Computed values

Compound; Symmetry; System; Functional; Remark; Conduction-band effective mass [mₑ]
Al2GeTe; I-42d; -; LDA; doubtful; 0.32
MgZn2S2Se; Imm2; -; GGA-PBEsol; -; 0.17
Rb2Na2HfS4; C222; -; HLE17; -; 1.92
Ag6P2O6SeS; R3; -; r²SCAN; -; 0.33
HgZn5S3Se3; P3m1; -; PBEsol+D3; -; 0.11
LiTlS; P4/nmm; -; vdW-DF2; doubtful; 0.32
FrRbAg2TeSe; C2/m; -; HISS; -; 0.15
Os4Si3Ge; R3; -; GGA-PBEsol; -; 1.45
CdZn4STe4; Imm2; -; r2SCAN+rVV10; -; 0.12
Li2ZnSnS3Se; P1; -; AM05; -; 0.34
KTaN2; I-42d; -; r²SCAN; doubtful; 0.63
Ba2SrTiSn2O9; P-3m1; -; GGA-PBEsol; -; 0.36
Ga3Al3P4As2; P3m1; -; r²SCAN; -; 0.36
Mg4HgSe2Te3; Imm2; -; TASK; -; 0.31
Sn2Sb2STe4; P-3m1; -; r2SCAN+rVV10; doubtful: the gap is so narrow that the bands may be inverted; 0.11
ZnAgAsO4; Cmcm; -; GGA-PBEsol; -; 0.25
MoWTe4; P-6m2; m/n superlattice, m = 1, n = 1; rMGGAC; doubtful; 0.83
Ga2Al3As4P; R3m; -; EV93; doubtful; 0.40
KSbS2; P-3m1; -; GGA-PBEsol; -; 0.22
NbIrPb; F-43m; -; HSE; -; 0.28
Na2HgTe2; I4/mmm; -; GGA-PBEsol; -; 0.24
ScGaAl2N4; P3m1; -; LDA; -; 0.91
Cs2KInCl4; P2/m; -; LDA; -; 0.59
Ca3GeO5; P-43m; -; TM; -; 0.41